formula & space group & system & observed & theory & remark & calculated VBM–CBM gap [eV] \\
\hline
copper zinc nickel oxide (CuZnNiO$_3$) & Cm, #8 & - & - & r2SCAN+U & - & 0.00 \\
nickel manganese oxide (Ni$_2$Mn$_3$O$_8$) & C2/m, #12 & - & - & r²SCAN & - & 1.37 \\
S1 Se1 Zr1 & P2/m, #10 & - & S1 Se1 Zr1 (P-3m1): band gap = 1.46 eV (single crystal, n-type, approximate) & HSE06 & - & 1.15 \\
cubic cesium samarium antimonide (Cs3SmSb2) & P-43m, no. 215 & - & - & HSE06 & 4f levels left out & 0.51 \\
copper ruthenium tungsten oxide (Cu$_2$RuWO$_6$) & P1, #1 & - & - & r²SCAN & - & 0.00 \\
Br4 H3 Tl1 & R$\bar{3}$c, #167 & - & - & HSE06 & - & 4.52 \\
zirconium tantalum oxide (ZrTa$_2$O$_6$) & P2$_1$/c, #14 & - & - & HSE06 & - & 1.28 \\
magnesium hafnium oxide (MgHfO$_3$) & R$\bar{3}$, #148 & - & - & HSE06 & - & 6.76 \\
zirconium tin tantalum oxide (Zr$_2$Sn$_4$Ta$_2$O$_{13}$) & P1, #1 & - & - & HSE06 & - & 2.26 \\
copper zinc beryllium oxide (Cu$_{20}$Zn$_3$Be$_7$O$_{40}$) & P3m1, #156 & - & - & HSE06 & - & 0.77 \\
Ag2 Cu1 O4 Sb1 & P2/c, #13 & NSP calculation & - & r2SCAN+rVV10 & - & 0.00 \\
magnesium manganese oxide (Mg$_3$MnO$_4$) & R$\bar{3}$m, #166 & - & - & HSE06 & - & 4.28 \\
Ag1 Ca1 F1 S1 & P4/nmm, #129 & - & - & r²SCAN & - & 1.71 \\
Sr5Ti3Si16N28 & P-43m & - & - & r²SCAN & - & 0.00 \\
potassium phosphide (K$_7$P$_3$) & P6$_3$/mmc, #194 & - & - & HSE06 with spin-orbit coupling & - & 0.53 \\
CaIrO3-type Al$_2$O$_3$ & Cmcm, #63 & - & Al2O3 (α, R-3c): band gap = 8.8 eV (300 K) & HSE06 & - & 6.49 \\